Calculated properties

At the r²SCAN molecular dynamics level, one impact of a neutral 25 eV Ar atom on bare α-quartz SiO2(0001), closed by siloxane bridges (normally incident, aimed 1.66 Å from a top-layer O atom and 1.59 Å from one 0.2 Å deep, substrate temperature 0 K, depths relative to the highest substrate atom, negative above it) (remark: one trajectory, not a mean) shows a projectile kinetic energy at 35.6 fs of 10.89 eV, a projectile kinetic energy at 44.5 fs of 11.26 eV, a projectile kinetic energy at 91 fs of 2.77 eV, a projectile kinetic energy at 222.3 fs of 0.02 eV, a projectile kinetic energy at 348.3 fs of 0.02 eV and a projectile kinetic energy at 516.3 fs of 0.04 eV.
At the r²SCAN molecular dynamics level, one impact of a neutral 25 eV Ne atom on Si(100)-(2×1) with F-saturated dimers (1 F on each dimer Si) (incidence normal to the surface, impact site 0.1 Å from the uppermost Si atom, passing 0.59 Å from F sitting 1.5 Å above the top and 0.10 Å from Si sitting at the top, target at 0 K, depths relative to the host's topmost atom, positive down) (remark: one trajectory, not a mean) shows a projectile kinetic energy at 32.2 fs of 3.86 eV, a projectile kinetic energy at 48 fs of 1.26 eV, a projectile kinetic energy at 81 fs of 1.57 eV, a projectile kinetic energy at 97.9 fs of 1.18 eV, a projectile kinetic energy at 119.4 fs of 1.08 eV and a projectile kinetic energy at 158.4 fs of 1.19 eV.
At the r²SCAN molecular dynamics level, one impact of a neutral 25 eV Cl atom on bare TiN(100) (incident along the normal, aimed at a point 0.1 Å from the highest Ti atom, on a line that passes 0.10 Å from Ti 0.2 Å below the top and 0.10 Å from N 2.2 Å below the top, slab at 0 K, depths below the host's highest atom, negative above it) (remark: one trajectory, not a mean) shows a projectile kinetic energy at 44.7 fs of 4.36 eV.
According to r²SCAN molecular dynamics, one impact of a neutral 35 eV Ar atom on rearranged a-Si3N4 slab with NH2 and NH species (0° incidence, aimed 0.1 Å from the midpoint of the widest opening between the uppermost atoms, line of flight 1.87 Å from a H atom lying 2.1 Å beneath the top and 0.54 Å from a N atom lying 3.1 Å beneath the top, T_slab = 0 K, depths below the topmost host atom (negative above)) (remark: the total energy wasn't well conserved; one trajectory, not a mean; a learned potential made the glass) has a projectile kinetic energy at 293.9 fs of 2.13 eV and a projectile kinetic energy at 349.9 fs of 2.31 eV.
At the r²SCAN molecular dynamics level, one impact of a neutral 50 eV Ar atom on Mo(110)-(2×1)-O, 0.5 ML O in threefold hollow sites (polar angle 75° from the surface normal, flight line 1.77 Å from O 1.1 Å over the top and 0.94 Å from O 1.1 Å over the top, slab temperature 0 K, depth = distance below the highest host atom, negative if above) (remark: one trajectory, not a mean) shows a projectile kinetic energy at 153.8 fs of 43.71 eV.
According to r²SCAN molecular dynamics, one impact of a neutral 25 eV Ar atom on hydroxylated monoclinic HfO2(001), with 7.6 bridging OH per nm², after adding 7.6 HF per nm² (incidence ⊥ surface, H 1.80 Å off the incident axis at height 0.1 Å, F 0.96 Å off it at depth 0.9 Å, slab T = 0 K, depth from the top host atom (+ below, − above)) (remark: the total energy wasn't well conserved; one trajectory, not a mean) has a projectile kinetic energy at 1.2 fs of 25.05 eV, a projectile kinetic energy at 7.1 fs of 24.94 eV, a projectile kinetic energy at 13 fs of 23.98 eV, a projectile kinetic energy at 19 fs of 19.26 eV, a projectile kinetic energy at 22.8 fs of 13.45 eV and a projectile kinetic energy at 27.1 fs of 8.21 eV.
At the r²SCAN molecular dynamics level, one impact of a neutral 50 eV Ar atom on bare Si0.5Ge0.5(100), with buckled dimers (p(2×2)) (incident along the normal, aimed at a point 0.1 Å from the highest Si atom, on a line that passes 0.10 Å from Si 0.9 Å below the top and 1.97 Å from Ge 3.1 Å below the top, slab at 0 K, depths below the host's highest atom, negative above it) (remark: one trajectory, not a mean) shows a projectile kinetic energy at 31.1 fs of 1.78 eV, a projectile kinetic energy at 55.5 fs of 1.06 eV, a projectile kinetic energy at 109.6 fs of 1.31 eV, a projectile kinetic energy at 160.9 fs of 0.87 eV, a projectile kinetic energy at 228.9 fs of 0.91 eV and a projectile kinetic energy at 288.9 fs of 0.98 eV.
According to r²SCAN molecular dynamics, one impact of a neutral 50 eV Ar atom on amorphous Al2O3 bearing F, in a rearranged configuration (incidence normal to the surface, impact site 0.1 Å from the uppermost Al atom, passing 0.84 Å from F sitting 1.3 Å above the top and 0.10 Å from Al sitting at the top, target at 0 K, depths relative to the host's topmost atom, positive down) (remark: one trajectory, not a mean; a learned potential made the glass) has a projectile kinetic energy at 0.8 fs of 50.02 eV, a projectile kinetic energy at 5 fs of 49.87 eV, a projectile kinetic energy at 9.2 fs of 48.30 eV, a projectile kinetic energy at 13.4 fs of 39.87 eV, a projectile kinetic energy at 19 fs of 26.26 eV and a projectile kinetic energy at 25.6 fs of 13.21 eV.
At the r²SCAN molecular dynamics level, one impact of a neutral 25 eV Xe atom on bare W(110) (incident along the normal, on a line that passes 0.87 Å from W at the top and 0.84 Å from W 2.1 Å below the top, slab at 0 K, depths below the host's highest atom, negative above it) (remark: one trajectory, not a mean) shows a projectile kinetic energy at 1.3 fs of 25.05 eV, a projectile kinetic energy at 11.6 fs of 25.06 eV, a projectile kinetic energy at 22.3 fs of 24.99 eV, a projectile kinetic energy at 33 fs of 24.45 eV, a projectile kinetic energy at 44.1 fs of 20.56 eV and a projectile kinetic energy at 54.8 fs of 8.27 eV.
At the r²SCAN molecular dynamics level, one impact of a neutral 25 eV Ar atom on Ge(100)-(2×1) with Cl-saturated dimers (1 Cl on each dimer Ge) (along the surface normal, aimed 0.1 Å off the outermost atom (Cl), line of flight 0.10 Å from Cl located 2.0 Å above the top and 0.69 Å from Ge at the top, substrate at 0 K, depths positive below the host's highest atom, negative above) (remark: one trajectory, not a mean) shows a projectile kinetic energy at 1.2 fs of 25.01 eV, a projectile kinetic energy at 7.1 fs of 24.94 eV, a projectile kinetic energy at 13 fs of 23.96 eV, a projectile kinetic energy at 19.3 fs of 17.63 eV, a projectile kinetic energy at 25.9 fs of 4.03 eV and a projectile kinetic energy at 40.2 fs of 0.56 eV.
At the r²SCAN molecular dynamics level, one impact of a neutral 15 eV Ar atom on bare a-InGaZnO4 (projectile launched perpendicular to the surface, aimed to miss oxygen 2.0 Å deep by 0.86 Å and zinc 2.0 Å deep by 1.02 Å, 0 K substrate, depths taken from the highest host atom, negative above it) (remark: the total energy wasn't well conserved; one trajectory, not a mean; a learned potential made the glass) shows a projectile kinetic energy at 1.3 fs of 15.04 eV, a projectile kinetic energy at 8.9 fs of 15.05 eV, a projectile kinetic energy at 16.6 fs of 14.80 eV, a projectile kinetic energy at 24.4 fs of 12.36 eV, a projectile kinetic energy at 34.2 fs of 2.44 eV and a projectile kinetic energy at 38.6 fs of 0.54 eV.
At the r²SCAN molecular dynamics level, one impact of a neutral 4 eV Xe atom on bare Pt(111) (incident at 45° from the normal, on a line that passes 0.89 Å from Pt at the top and 1.11 Å from Pt at the top, slab at 0 K, depths below the host's highest atom, negative above it) (remark: one trajectory, not a mean) shows a projectile kinetic energy at 1.3 fs of 4.06 eV, a projectile kinetic energy at 27.2 fs of 4.10 eV, a projectile kinetic energy at 53.6 fs of 4.12 eV, a projectile kinetic energy at 80.1 fs of 4.03 eV, a projectile kinetic energy at 107.2 fs of 3.65 eV and a projectile kinetic energy at 136.4 fs of 2.43 eV.